Calculations on an unsupported nanowire of diameter 0.87 nm with its axis along [2-1-10], made of hexagonal Co (cobalt) in P63/mmc, hexagonal (14 atoms per unit cell) with PBEsol yield a maximum magnetic moment per atomic site of 1.78 μ_B, a minimum local magnetic moment (negative if antiparallel to the largest) of 1.59 μ_B and a sum of local magnetic moments per 14-atom cell of 24.00 μ_B. Calculations on an adlayer of atomic Ti on Si/Ti-terminated C54-TiSi2(131) (axes a < b < c) (surface cell area 1.11 nm²) with RPBE//rev-vdW-DF2 (remark: not checked against measurements; the program warned about an electronic state) yield a ΔE_f per adsorbate at 16.3 nm^-2 vs. Ti(s), mean of 0.11 eV. Calculations on a free-standing (10-10) film of 12 cation layers cut from α (corundum, R-3c) Al2O3 (indexed on a 4.8 × 4.8 × 13.0 Å cell, with 6 HF taken up on each face per 62 Å² cell) with r2SCAN+rVV10 (remark: not checked against measurements) yield an interlayer relaxation between cation layers 1 and 2 relative to the bulk (numbered from the surface, averaged over both faces) of 4.4 %, an interlayer relaxation between cation layers 2 and 3 relative to the bulk (numbered from the surface, averaged over both faces) of -1.6 %, an interlayer relaxation between cation layers 3 and 4 relative to the bulk (numbered from the surface, averaged over both faces) of 1.1 %, an interlayer relaxation between cation layers 4 and 5 relative to the bulk (numbered from the surface, averaged over both faces) of -0.5 %, an interlayer relaxation between cation layers 5 and 6 relative to the bulk (numbered from the surface, averaged over both faces) of 0.3 % and an interlayer relaxation between cation layers 6 and 7 relative to the bulk (numbered from the surface, averaged over both faces) of -0.1 %. With RPBE + a Boltzmann size-effect model, we obtain for tetra-auricupride (CuAu) ((100) surface orientation, [010] transport direction, no grain boundaries, purely diffuse surface scattering) (remark: not checked against measurements; its bulk resistivity comes from a calculation that missed its lab check; the lattice has imaginary phonons at 295 K in one or more functionals) a square-wire resistivity at 295 K and 5 nm linewidth of 17.2 uOhm cm, a square-wire resistivity at 295 K and 10 nm linewidth of 10.8 uOhm cm and a square-wire resistivity at 295 K and 20 nm linewidth of 7.31 uOhm cm.